crystal, space group, case, method, result
F6InTl, "R-3, no. 148", -, PET-MAD-S 1.6 (machine-learned potential), elastic stiffness coefficient c44 30.94 GPa; Poisson's ratio (Voigt–Reuss–Hill average) 0.237; longitudinal wave speed c_L in a polycrystal 2.925 km s⁻¹; polycrystalline transverse sound velocity 1.718 km s⁻¹; Θ_D (elastic) 230.1 K
Ta2MoSi2, P4/mbm, -, PET-OMat-S (machine-learned potential), elastic stiffness coefficient c44 141.8 GPa; Poisson's ratio (Voigt–Reuss–Hill average) 0.269; longitudinal wave speed c_L in a polycrystal 5.696 km s⁻¹; polycrystalline transverse sound velocity 3.201 km s⁻¹; Θ_D (elastic) 426.1 K
Mn2RuGaN, P4/mmm, -, PET-OMat-S (machine-learned potential), elastic stiffness coefficient c44 85.10 GPa; Poisson's ratio (Voigt–Reuss–Hill average) 0.274; longitudinal wave speed c_L in a polycrystal 5.788 km s⁻¹; polycrystalline transverse sound velocity 3.228 km s⁻¹; Θ_D (elastic) 472.9 K
HfTa5Si4, P4/m, -, PET-OMat-S (machine-learned potential), elastic stiffness coefficient c44 124.3 GPa; Poisson's ratio (Voigt–Reuss–Hill average) 0.267; longitudinal wave speed c_L in a polycrystal 5.258 km s⁻¹; polycrystalline transverse sound velocity 2.966 km s⁻¹; Θ_D (elastic) 388.5 K
Mg2OsGa3, R-3m, -, SevenNet-l3i5 (machine-learned potential), elastic stiffness coefficient c44 40.22 GPa; highest phonon frequency at q = 0 for the cell used in the calculation 302.1 cm^-1; Poisson's ratio (Voigt–Reuss–Hill average) 0.378; longitudinal wave speed c_L in a polycrystal 4.490 km s⁻¹; polycrystalline transverse sound velocity 1.990 km s⁻¹; Θ_D (elastic) 261.1 K
AlGa2In3P3Sb3, "P31m, no. 157", cell parameters taken from In3AlGa2As3Sb3, PET-MAD-S 1.6 (machine-learned potential), elastic stiffness coefficient c44 22.34 GPa; Poisson's ratio (Voigt–Reuss–Hill average) 0.241; longitudinal wave speed c_L in a polycrystal 4.200 km s⁻¹; polycrystalline transverse sound velocity 2.455 km s⁻¹; Θ_D (elastic) 264.5 K
BiInPd2Zr2, "I-42d, no. 122", -, PET-OMAD-S (machine-learned potential), elastic stiffness coefficient c44 50.87 GPa; Poisson's ratio (Voigt–Reuss–Hill average) 0.310; longitudinal wave speed c_L in a polycrystal 4.369 km s⁻¹; polycrystalline transverse sound velocity 2.291 km s⁻¹; Θ_D (elastic) 274.3 K
HfCo4Ge3, I4/mmm, -, PET-OMat-S (machine-learned potential), elastic stiffness coefficient c44 46.16 GPa; Poisson's ratio (Voigt–Reuss–Hill average) 0.372; longitudinal wave speed c_L in a polycrystal 4.724 km s⁻¹; polycrystalline transverse sound velocity 2.132 km s⁻¹; Θ_D (elastic) 304.3 K
CeNiSi, "P63/mmc, no. 194", -, PBEsol, elastic stiffness coefficient c44 45.96 GPa; Poisson's ratio (Voigt–Reuss–Hill average) 0.341; longitudinal wave speed c_L in a polycrystal 4.892 km s⁻¹; polycrystalline transverse sound velocity 2.400 km s⁻¹; Θ_D (elastic) 306.1 K
Bi4Sb2Se3, "P-3m1, no. 164", -, MACE-MPA-0+D3(BJ) (machine-learned potential), elastic stiffness coefficient c44 23.66 GPa; Poisson's ratio (Voigt–Reuss–Hill average) 0.327
Cd5Mg2S6Se, "R3m, no. 160", -, PET-OMat-S+D3(BJ) (machine-learned potential), elastic stiffness coefficient c44 14.23 GPa; Poisson's ratio (Voigt–Reuss–Hill average) 0.367; longitudinal wave speed c_L in a polycrystal 4.317 km s⁻¹; polycrystalline transverse sound velocity 1.976 km s⁻¹; Θ_D (elastic) 227.3 K
As2Ba3BiNa3, "P-62m, no. 189", -, MACE-MPA-0+D3(BJ) (machine-learned potential), elastic stiffness coefficient c44 23.90 GPa; Poisson's ratio (Voigt–Reuss–Hill average) 0.209; longitudinal wave speed c_L in a polycrystal 3.220 km s⁻¹; polycrystalline transverse sound velocity 1.954 km s⁻¹; Θ_D (elastic) 204.4 K